bilayer of GaSe-type Ga2SSe (Se-Ga-Ga-S from the bottom) on SnS2 in AbC CaaC stacking, site order bottom to top, uppercase = anion, coherently strained layers by optB86b-vdW (remark: not checked against measurements) -> electrostatic potential step (vacuum above minus below) -232.9 mV
bare amorphous HfO2, surface O atom (bonded to H and 2 Hf; donating an H bond to O; 0.2 Å above the adsorbate-free surface's top heavy atom) beside reacted acetylacetone (enol) (split into C5H7O2 (on Hf) and H (on O)), coverage 0.84 per nm² by HSE06 ΔSCF on r2SCAN+rVV10 geometries (remark: its lab check passed, but had no case like this; one small patch, and a learned potential made the glass; other products may be lower) -> core-level O 1s binding energy (from the vacuum level of the adsorbate-free surface, calibrated to one measured line) 537.52 eV, core-level O 1s binding-energy shift (relative to the substrate's own line) 1.90 eV
diamond-cubic Ge [Fd-3m], As on Ge's site next to P on Ge's site, net spin 0 μB at charge +2 and 1 μB at charge +1 by HISS + one-dimensional multiphonon theory with HSE06 coupling (remark: the pair isn't bound at some charges; from an extrapolated curve; other routes probably dominate; such values missed their lab check badly, and real capture can be far faster) -> direct multiphonon capture cross-section at 300 K (electron capture at charge +2) 1.9e-15 cm²
chlorinated rutile TiO2(110), with 2.6 terminal Cl and 2.6 bridging Cl per nm², surface Ti atom (bonded to 5 O, and to O of the adsorbate; 2.7 Å below the adsorbate-free surface's top heavy atom; one of 2 alike) beside intact adsorbed RuO4, coverage 0.87 per nm² by PBEsol ΔSCF on r2SCAN+rVV10 geometries (remark: its lab check passed, but had no case like this; its calibration, in a metal, may not carry over; less sure, as electrons probably drifted into a level that the hole pulls down; less sure for a transition metal in a compound) -> core-level Ti 2p3/2 binding energy (from the vacuum level of the adsorbate-free surface, calibrated to one measured line) 463.64 eV
amorphous Ga-Zn oxide (Ga:Zn = 5:1), O atom (neighbours Ga at 1.85 Å (which has 4 O), Ga at 1.87 Å (5 O), Zn at 2.08 Å (4 O)), defect-free, quenched sample 2, 1 eV broadening, energy scale calibrated to ZnO's measured peak by r2SCAN with a full core hole (remark: not checked against measurements; a learned potential made the glass) -> peak cross-section of the O K-edge absorption (1st of 2 peaks) 1.29 Mb, peak cross-section of the O K-edge absorption (2nd of 2 peaks) 1.09 Mb
CoSi [No. 198], freestanding (100) thin film (t = 1.1 nm), 20 at. layers, each face Co/Si-term. and cut 0.87 Å above next Co/Si layer, ordered Cl(ads) on top face, 5.2 at./nm², T = 300 K, I ∥ higher-conductance in-plane <100>, atomic-sphere-projected by r2SCAN (remark: magnetic here, unlike the bulk, perhaps spuriously; functionals differ widely on its moments) -> share of the ballistic conductance (layer 6 from the top, Si) 0.3 %, share of the ballistic conductance (layer 7 from the top, Si) 0.4 %, share of the ballistic conductance (layer 8 from the top, Co) 6.1 %, share of the ballistic conductance (layer 9 from the top, Co) 7.5 %, share of the ballistic conductance (layer 10 from the top, Si) 0.4 %, share of the ballistic conductance (layer 11 from the top, Si) 0.5 %
Si(100)-(2×1):H, one H per surface dimer atom, reaction Si-H* + VCl4 → Si-VCl3* + HCl (ligand exchange on a hydrogen-ended surface), 1.18 nm² surface cell by r2SCAN+rVV10 -> H-Cl distance at the transition state (a bond that the reaction forms) 1.53 Å, V-Si distance at the transition state (a bond that the reaction forms) 2.58 Å, Si-H distance at the transition state (a bond that the reaction breaks) 1.87 Å, V-Cl distance at the transition state (a bond that the reaction breaks) 2.53 Å, lower bound on the transition state's imaginary frequency 434 cm-1
gas-phase dissociative electron attachment e⁻ + SnH(NMe2)2 → SnH(NMe2) + NMe2⁻ by CCSD(T)//ωB97X-D3(BJ) (remark: not checked against measurements) -> thermochemical threshold energy at 0 K 0.49 eV
one B atom on free-standing monolayer 1H-MoS2 with two S vacancies, one in each face and as close as they can be, at the transition state for passing through by r2SCAN+rVV10 (remark: bonds of the sheet break open) -> computed gap between the filled and empty levels at Γ (in a periodic sheet of 79 atoms) 0.42 eV
rock-salt MgO, F<sub>O</sub>-F<sub>O</sub> complex, charge +1, spin 1/2, about D2h symmetry, nucleus: O with 6 Mg at 2.10 Å, 4.77 Å from the atom with the most spin, mean of 2 alike by DD-PBE0 on HSE06 geometries (remark: this charge is never the stable one) -> isotropic ¹⁷O hyperfine coupling a -11.6 MHz, axial ¹⁷O hyperfine coupling b (A∥ = a + 2b) -0.32 MHz, quadrupole coupling eQVzz/h of ¹⁷O -0.40 MHz, net spin on the atom (in its Voronoi cell) 0.003 electrons
CoSi<sub>2</sub>, non-close-packed step running along [11-2] on the (111) surface, fluorite structure, unreconstructed, terraces ending in a complete Si-Co-Si layer, single-layer step on the vicinal (597) surface with 13.2 Å terraces, third-lowest-energy edge termination in PBEsol at midway chemical potentials, least-coordinated atom Co with 4 neighbours, 1 Si deficit per step period relative to bulk stoichiometry, averaged over the Si atoms with 6 neighbours within 2.76 Å by PBEsol -> outward displacement from the bulk site (normal to the vicinal surface) -0.13 Å, mean change in its bond lengths from the bulk -2.1 %
hexagonal La<sub>2</sub>O<sub>3</sub> [No. 164], Y<sub>La</sub>-Zr<sub>La</sub> complex, in the q = -1 charge state by r2SCAN (remark: such values missed their lab check, which had only other elements) -> initial-state La 3d binding-energy shift from the perfect crystal (mean over 2 atoms 3.1 Å from the defect's centre) -0.09 eV, initial-state La 3d binding-energy shift from the perfect crystal (mean over 2 atoms 4.5 Å from the defect's centre, the lower in value of 2 sorts there) -0.29 eV, initial-state La 3d binding-energy shift from the perfect crystal (one atom 4.5 Å from the defect's centre, the higher in value of 2 sorts there) -0.22 eV
pristine ruthenium (0001) substrate, C atom (in C6H18N3Ti; bonded to 3 H and N; C-N 1.44 Å) of the adsorbed product of the step Ti(NMe2)4 → Ti(NMe2)3* + NMe2*, adsorbed at an areal density of 0.99/nm² by PBEsol ΔSCF on r2SCAN+rVV10 geometries (remark: not checked against measurements; the product may have lower forms; the hole is probably overscreened in this small cell) -> core-level C 1s binding-energy shift (relative to C bonded to 3 H and N in gaseous Ti(NMe2)4, a mean over 8 such atoms, after adding the adsorbate-free surface's work function) -0.17 eV
hydroxylated m-ZrO<sub>2</sub>(001) surface at a bridging OH coverage of 7.5 nm⁻², loss peak (mostly the O-H stretch of OH bonded to two Zr) in the infrared difference spectrum (after less before, reacting groups only, field normal to the surface, 20 cm-1 line width) of the step O-H* + MoO2Cl2 → O-MoO2Cl* + HCl, cell area 1.1 nm² by r2SCAN+rVV10 (remark: not checked against measurements; the product may have lower forms) -> infrared intensity lost (per cell, as that of one line of the same height) 27 km/mol
amorphous oxide of In and Zn in the atomic ratio 5:1, O atom (neighbours In at 2.09 Å (which has 5 O), In at 2.12 Å (6 O), In at 2.20 Å (5 O), In at 2.39 Å (5 O); 2.7 Å from the defect) at interstitial H (charge -1; as H on metal; nearest metals In at 1.8 Å, In at 2.3 Å, In at 2.4 Å, In at 3.6 Å and In at 3.7 Å) by LAK on r2SCAN geometries (remark: such values missed their lab check; a learned potential made the glass; usually not the lowest form at this charge; includes a lasting rearrangement of the glass) -> quadrupole coupling C_Q of ¹⁷O -1.49 MHz, field-gradient asymmetry η 0.62
the gas-phase dissociative ionization e⁻ + GeF(hmds) → GeF + hmds⁺ (rearranged) + 2 e⁻, hmds: bis(trimethylsilyl)amido by PBE0-D3(BJ)//ωB97X-D3(BJ) (remark: not checked against measurements) -> thermochemical threshold energy at 0 K 9.56 eV
LaAlO<sub>3</sub> in non-crystalline form, reaction Al-O + NH3 → Al-NH2 + H-O of one molecule with one Al-O bond, at one 1.78 Å bond of the attacked AlO4 unit, selected for low transition-state energy, the leaving O bound to 2 Al and 2 La at 99°, 109° and 136° from the bond by r2SCAN+rVV10 (remark: this method missed its lab check on reaction energies; a learned potential made the glass; other bonds change too; the search is unsure in glasses with a metal; includes a lasting rearrangement of the glass) -> free energy of reaction (each gas at 1 bar, 25 °C) 0.82 eV, free energy of reaction (each gas at 1 bar, 400 °C) 1.44 eV, free energy of reaction (each gas at 1 bar, 900 °C) 2.21 eV
anion-doped polar o-Hf<sub>0.5</sub>Zr<sub>0.5</sub>O<sub>2</sub> with 1.56% of the anion sites occupied by C and 1.56% of the O sites vacant as charge compensation, stress-free, Hf<sub>16</sub>Zr<sub>16</sub>CO<sub>62</sub> SQS supercell, one configuration by r2SCAN+rVV10 -> effective coordination number of C 3.9, mean bond length of C 2.192 Å
amorphous TiSi2O6, one HCl molecule, at one cell's lowest site, centred 3.12 Å from the nearest atom of the undisturbed glass, closest contact H to O 2.18 Å by PBE0-D3(BJ) on r2SCAN+rVV10 geometries (remark: not checked against measurements; a learned potential made the glass; bonds of the glass change; for the intact gas, which may also react with the glass; counted from a lower form of the glass) -> solution energy (from the free gas, negative if bound) -0.41 eV
SiH<sub>3</sub> adsorbate on the Si-terminated (011) surface of IrSi (axis setting b < a < c) precovered with 8.9 Cl atoms per nm², surface cell area 1.57 nm² by r2SCAN+rVV10//rev-vdW-DF2 (remark: the same calculation in rev-vdW-DF2 missed its lab check on clean surfaces; an adsorbed state may be short-lived) -> change in adsorption energy from the clean surface (positive if weaker) 0.22 eV
amorphous oxide of In and Zn in the atomic ratio 1:1, O atom (bonded to 3 In and 1 Zn; to 4 In without the defect; 2.15 Å from the defect) at an O vacancy (charge +2; the missing O was bonded to 3 In and 1 Zn; nearest metals Zn at 1.8 Å, In at 2.5 Å, In at 2.7 Å, In at 2.7 Å and Zn at 3.0 Å) by HSE06 on r2SCAN geometries (remark: such values missed their lab check; a learned potential made the glass; includes a lasting rearrangement of the glass; the sign means little, as η is near 1) -> quadrupole coupling C_Q of ¹⁷O 1.24 MHz
polar Pca2₁ phase of HfO<sub>2</sub> with 3.12 cat.% Mg and 6.25 cat.% Ta, zero external stress, one Hf<sub>29</sub>Ta<sub>2</sub>MgO<sub>64</sub> SQS supercell, one domain, index 1 for the long axis and 3 for the polar axis, pointing along P relative to fluorite by r2SCAN+rVV10 (remark: not checked against measurements) -> elastic constant C11 397 GPa, elastic constant C22 412 GPa, elastic constant C33 401 GPa, elastic constant C23 131 GPa, elastic constant C13 113 GPa, elastic constant C12 151 GPa
W [Im-3m], ordered alloy with Pd on 1 of 16 W sites, neutral W15Pd cell of symmetry Pm-3m by r2SCAN (remark: good to about 1 Å³) -> volume change per Pd atom (from the pure host) -0.5 Å³
one Ar atom on free-standing graphene with a four-atom hole (one C and its three neighbours) by HSE06-D3(BJ) on r2SCAN+rVV10 geometries (remark: r2SCAN+rVV10 missed its lab check on the few such cases measured; assumes that the spin changes freely; partly strain, at r2SCAN+rVV10's lattice constant) -> barrier to pass through the sheet from its physisorption well 5.02 eV